First-principles data

At the r2SCAN+rVV10 level, the (110) face of tetragonal MgZnSn2As4 (space group I-4, no. 82) (As-terminated, with MgSn beneath, from the bulk band edges) shows an ionization potential of 5.07 eV. At the HSE06 level, the (001) surface of SrTa2V2O11 (space group Cm) (ending in half a plane of SrO2 over V and 2 O, from the bulk band edges) shows an ionization potential of 6.91 eV. According to r²SCAN, the (001) face of monoclinic AgHgPS4 (space group Pc, no. 7) (terminated by half a plane of Hg, with S beneath, from the bulk band edges) has an ionization potential of 6.05 eV. At the r2SCAN+rVV10 level, the (001) face of monoclinic CaYAuTe3 (space group P21/m, no. 11) (terminated by 2 Te, with Y beneath, from the bulk band edges) shows an ionization potential of 4.80 eV. At the HSE06 level, the (001) face of monoclinic BaYAgSe3 (space group P21/m, no. 11) (Se-terminated, with YSe beneath, from the bulk band edges) shows an ionization potential of 5.47 eV. According to HSE06, the (001) face of MnAlCrO4 spinel (space group Imma, no. 74) (terminated by half a plane of Mn, with 2 O and 2 Al beneath, from the bulk band edges) has an ionization potential of 5.89 eV. According to HSE06, the (01-12) face of rhombohedral Mg2ScCr3S8 (space group R-3m, no. 166) (terminated by half a plane of Mg, with S beneath, from the bulk band edges) has an ionization potential of 6.52 eV. According to r2SCAN+rVV10, the (110) face of monoclinic Ag2HgSnSe3S (space group Cm, no. 8) (terminated by half a plane of Hg, with Se beneath, from the bulk band edges) has an ionization potential of 5.35 eV.